First-principles data

According to transition-state theory with Eckart tunneling on PBE0-D3(BJ)//ωB97X-D3(BJ) (ωB97X-V for some structures), the gas-phase oxidative addition Ru(cymene) + HF → RuH(cymene)F (cymene: p-cymene) (remark: the same calculation in ωB97M-V missed its lab check on rates; needs a change of spin, so may be far slower; may be far slower at low pressure) has a log10 of the rate constant in cm³ molecule⁻¹ s⁻¹ (100 °C, triplet path, high-pressure limit) of -15.6, a log10 of the rate constant in cm³ molecule⁻¹ s⁻¹ (200 °C, triplet path, high-pressure limit) of -15.0, a log10 of the rate constant in cm³ molecule⁻¹ s⁻¹ (300 °C, triplet path, high-pressure limit) of -14.5 and a log10 of the rate constant in cm³ molecule⁻¹ s⁻¹ (400 °C, triplet path, high-pressure limit) of -14.2. According to hybrid DFT (HSE06), osmium at the aluminum position in alpha-alumina (most favourable atomic arrangement for each defect charge) (remark: not checked against measurements) has a transition level above valence band (0/-1) of 4.94 eV, a pressure coefficient of the transition level's height above the valence band (0/-1) of 9 meV/GPa and a pressure coefficient of the transition level's depth below the conduction band (0/-1) of 42 meV/GPa.